According to binary-encounter-Bethe (BEB) theory on Hartree-Fock orbitals with an ωB97M-V threshold, gaseous SnMe2(OMe)2 (name: dimethoxodimethyltin) (remark: this method missed its lab check) has a σ_max (total electron-impact ionization) of 17.8 Å².
According to DFT-PBEsol, the band of the bend of OH bonded to Si (the highest in wavenumber of 3 such; one mode per cell) at the reacting site before the step Zr-O-H* + HfCl4 → Zr-O-HfCl3* + HCl (earlier: ZrCl4 binds at O-H and loses Cl as HCl, then H2O replaces the grafted group's Cl with OH, releasing HCl (three times)) on low-cristobalite SiO2(101) (single-silanol coverage: 4.9 nm⁻²) (cell area 1.6 nm²) (remark: such values missed their lab check in r2SCAN+rVV10) has an ω_harm of 1107 cm^-1.
According to RPBE//r2SCAN+rVV10, the ligand transfer F* + CH3COOH → CH3COO* + HF, which hands CH3COO to a top Li atom (originally bonded to 5 F) on LiF(100) (1.18 nm² cell) (remark: not checked against measurements) has a pre-reaction adsorption energy, negative for a bound state of -0.16 eV.
According to PBE0-D4//rev-vdW-DF2, the sublimation 1/2 Ir2(cod)2Cl2(s) → IrC8ClH12(g) (molecular solid, Pbca (No. 61), 8 formula units per unit cell) (remark: the same calculation in rev-vdW-DF2 missed its lab check on differences between like compounds) has an electronic sublimation energy (no vibrational corrections) of 196.5 kJ mol⁻¹ and a heat of sublimation at 298 K (approximated as static energy − 2RT) of 191.5 kJ mol⁻¹.
According to rev-vdW-DF2, the band of the twist of SiH2 bonded to N and O (mixed with the C-C stretch of CH3 bonded to C; one mode per cell) at the reacting site before the step O-SiH2(NHtBu)* + H2O → O-SiH2(OH)* + tBuNH2 (earlier: SiH2(NHtBu)2 binds at O-H and loses NHtBu as tBuNH2) on a-InGaZnO4 (6.9 OH/nm²) (cell area 1.2 nm²) (remark: such values missed their lab check in r2SCAN+rVV10; one small patch, and a learned potential made the glass) has an ω_harm of 782 cm^-1.
According to DD-PBE0 on HSE06 geometries, the Re_Zn defect in zinc oxide (charge state +3, S = 1, approximately C_3v symmetry) has a net unpaired spin on all oxygen atoms combined of 0.47 electrons, a net unpaired spin on all rhenium atoms combined of 1.47 electrons and a net unpaired spin on all zinc atoms combined of 0.07 electrons.
At the PBE0-D3(BJ)/SMD//B3LYP-D4 level, the aqueous cleavage of the Cd-Te bond of Cd(OH)(H2O)2-TeH (a cluster model of CdTe) by HF (3 further explicit waters, etchant at 1 mol/L, a path on which the metal first binds the new group) (remark: this method missed its lab check; the metal has fewer neighbors than in many solids, so may react far more easily than its film; the metal may hold too few waters; ωB97M-V's barriers on metals are below measured ones) shows a Gibbs energy of activation at 25 °C taken as the largest increase from the reactants or any preceding minimum of 75.6 kJ mol⁻¹ and a log10 of the Eyring rate constant per bond (s⁻¹) at 25 °C and 1 M etchant of -0.4.
According to r2SCAN with HSE06 band edges, the Pb_Al defect in Al7GaN8 in Cm (ordered compound, not a random alloy, Wyckoff site 2a, 4 × N at d_avg = 1.90 Å) (remark: such peaks were too low in GaN; this method missed its lab check on levels) has an emission peak energy for radiative hole capture in charge state 0 of 2.52 eV.
According to r2SCAN + defect scattering theory, Cl at a vacancy of Cu near Cu on Al's site in Al3Cu2 in P-3m1 (replacing one 1a Al atom) (remark: not checked against measurements) has an orientationally averaged specific residual resistivity (dilute limit) of 35.5 μΩ cm per at.%, an a-axis residual resistivity per atomic percent in the dilute limit of 31.0 μΩ cm per at.% and an out-of-plane (c-axis) residual resistivity per at.%, dilute limit of 44.6 μΩ cm per at.%.
According to DFT-r2SCAN, potassium diffusion by exchange with a vacancy in Al3Ru2 in I4/mmm (Al-site substitutional–vacancy pair, vacancy also on the Al site) (remark: this method missed its lab check; an upper bound) has a Q at fixed vacancy concentration of 1.02 eV.
At the r2SCAN on HSE06 geometries level, the Mg_Al-N_O complex in theta-aluminum oxide (charge +1, spin 1/2, on the O site with 3 Al at a mean 1.83 Å and the Al site with 6 O at a mean 1.93 Å, about C1 symmetry, nucleus: O with 1 N at 1.38 Å and 2 Al at 1.86 to 2.23 Å, 1.38 Å from the atom with the most spin) shows a ¹⁷O quadrupole coupling constant of -11.9 MHz and a spin-up minus spin-down electron count in the atom's Voronoi cell of 0.193 electrons.
According to transition-state theory with Eckart tunneling on PW6B95-D3(BJ)//ωB97X-D3(BJ), Ti(CH3CH(CH3)O)4 + HI → Ti(CH3CH(CH3)O)3I + CH3CH(CH3)OH (gas phase) (remark: the same calculation in ωB97M-V missed its lab check on rates; overstated, as the saddle lies below the reactants; another path may be far faster) has a decadic logarithm of the reaction rate constant in cm³ per molecule per second at 100 °C in the high-pressure limit of -10.5, a decadic logarithm of the reaction rate constant in cm³ per molecule per second at 200 °C in the high-pressure limit of -11.2, a decadic logarithm of the reaction rate constant in cm³ per molecule per second at 300 °C in the high-pressure limit of -11.7 and a decadic logarithm of the reaction rate constant in cm³ per molecule per second at 400 °C in the high-pressure limit of -12.0.
According to r2SCAN + Landauer transport, Mo_Al substitution at the Σ5 (310)[001] STGB in Cu3Au-type Al3Sc (solute coverage 1.89 atoms/nm²) (remark: this method missed its lab check on pure metals' clean boundaries; may not be converged) has a solute contribution to the specific grain boundary resistance of -0.020 fΩ m², an ASR (area-specific resistance) of 1.77 fΩ m², a mean electron reflection probability of 50.7 % and a Landauer conductance per unit area of 0.2855 ×10¹⁵ S/m².
At the r2SCAN + T-matrix level, the Si_Ga defect in gallium nitride (charge state +1) (remark: not checked against measurements; the defect's scattering is probably a little low; a charged defect's resonance can depend on the cell's size) shows a ν_res, lowest resonant scattering frequency of phonons, sharp or broad, from phase shifts of 7.5 THz.
At the r2SCAN+rVV10 level, polar orthorhombic (Pca21) Hf0.5Zr0.5O2 with N on 3.12% of the anion sites and compensating vacancies on 1.56% of the O sites ((111) film at +2% biaxial strain, one quasi-random Hf16Zr16O61N2 cell, uniform polarization reversal with the polar and spacer layers swapping roles) shows a volume per cation site at the transition state of 34.23 Å³ and a calculated Eg (at the transition state) of 3.50 eV.
According to DFT-r2SCAN, a normal Si-O bond in the near-interface region of SiO2 on the polar faces of 4H-SiC (interface model 3) (0.2 Å into the amorphous SiO2 from interface 1, the Si face, (0001), of 4H-SiC against SiO2, total charge 0, reaction: Si-O + H2O → Si-OH + H-O) (remark: one path at one site in one model; a route with other bond changes is lower; HSE06 and r2SCAN have different tops; r2SCAN's zero-point terms may not suit the hybrids; only H's modes are counted; not checked against measurements) has a zero-point energy correction to the forward activation energy, with hydrogen of -0.136 eV, a change in forward barrier height due to zero-point energy, deuterated of -0.096 eV, a ΔZPE of the reverse barrier with hydrogen of -0.116 eV, a zero-point energy correction to the reverse barrier for deuterium of -0.082 eV, a zero-point energy correction to the reaction energy, with hydrogen of -0.020 eV and a ΔE_ZPE (reaction, D) of -0.014 eV.
At the harmonic transition-state theory on r2SCAN+rVV10//rev-vdW-DF2 level, the reaction (CH3)2NNH2* → N(CH3)2* + NH2* on Ru(0001) precovered with 1.3 dmbd per nm² (1.59 nm² cell, dmbd: 2,3-dimethylbutadiene) (remark: the same calculation in rev-vdW-DF2 missed its lab check on clean surfaces' barriers; may be too fast, as any rise to the separated fragments isn't counted) shows a lg(k_fwd/s⁻¹) at 200 °C of 9.4, a lg(k_fwd/s⁻¹) at 300 °C of 10.0 and a lg(k_fwd/s⁻¹) at 400 °C of 10.5.
According to DFT-r2SCAN, disilicon dinitride oxide in Cmc21 (sinoite structure, axes c < b < a, shear on (001) along [010], other stresses relaxed) (remark: this method missed its lab check) has a theoretical shear strength at the first true-stress peak of 24.7 GPa and a ratio of ideal shear strength to shear modulus of 0.169.
According to PBEsol on HSE06 geometries, the Ge_Al-N_i complex in aluminum nitride (charge -1, spin 1/2, about Cs symmetry, nucleus: N with 1 N at 1.47 Å, 1 Ge at 1.79 Å and 3 Al at 2.02 to 2.18 Å, part of the defect, 1.79 Å from the atom with the most spin) (remark: this charge is never the stable one) has a ¹⁴N Fermi contact hyperfine constant of -2.91 MHz, a ¹⁴N dipolar HFCC A_dip (A∥ = A_iso + 2A_dip) of 0.18 MHz, a ¹⁴N nuclear quadrupole coupling constant of 5.07 MHz and a spin-up minus spin-down electron count in the atom's Voronoi cell of -0.005 electrons.
At the r2SCAN+rVV10 level, Ta(110) with adsorbed Mo(CO)6 and no other surface species or termination layer (coverage 0.81 × 10¹⁴ cm⁻², molecular state) shows an adsorbate charge state from Bader charge analysis (net charge, electron gain negative) of -6.13 e and a change in work function on adsorption (ΔΦ) of 0.12 eV.
At the G0W0@ωB97X-D3(BJ)//ωB97X-D3(BJ) level, gaseous Ni(CO)2(N2) (name: dicarbonyl(dinitrogen)nickel) (remark: not checked against measurements) shows an ionization energy of occupied level 1, counted from the highest, degenerate levels grouped of 7.9 eV, an ionization energy of occupied level 2, counted from the highest, degenerate levels grouped of 8.0 eV, an ionization energy of occupied level 3, counted from the highest, degenerate levels grouped of 8.2 eV, an ionization energy of occupied level 4, counted from the highest, degenerate levels grouped of 8.3 eV, an ionization energy of occupied level 5, counted from the highest, degenerate levels grouped of 8.5 eV and an ionization energy of occupied level 6, counted from the highest, degenerate levels grouped of 14.8 eV.
At the harmonic transition-state theory on RPBE//rev-vdW-DF2 level, the loss of one Cl atom from adsorbed SiClF3 to the Co/Si-terminated CoSi2(110) surface, leaving SiF3* and Cl* (remark: the reactant is unbound in this method, so this means little) shows a lg(k_fwd/s⁻¹) at 200 °C of 2.9, a lg(k_fwd/s⁻¹) at 300 °C of 4.5 and a lg(k_fwd/s⁻¹) at 400 °C of 5.6.
At the DFT-r2SCAN level, an O atom (neighbours Zn at 1.96 Å (which has 4 O), Zn at 1.98 Å (4 O), Zn at 2.03 Å (4 O), In at 2.20 Å (5 O); 2.44 Å from the defect) at an O vacancy (charge 0; the missing O was bonded to 2 In and 2 Zn; nearest metals In at 1.6 Å, In at 1.9 Å, Zn at 2.3 Å, Zn at 2.7 Å and Zn at 2.9 Å) in a-InGaZnO (In:Ga:Zn = 5:1:6) (remark: not checked against measurements; a learned potential made the glass; with the core hole its sign may differ) shows an initial-state chemical shift of the O 1s binding energy from its mean in the defect-free film of 0.73 eV and an O 1s BE shift (initial state only, same atom, defective minus pristine) of 0.30 eV.
According to DFT (LDA), the polar Pca2₁ phase of Hf0.5Zr0.5O2 with 12.5 cat.% Y and 6.25 cat.% Mo (zero pressure, one Hf13Zr13Y4Mo2O64 SQS) (remark: not checked against measurements) has a Hill-averaged bulk modulus of 203 GPa and a polycrystalline shear modulus in the Hill approximation of 99 GPa.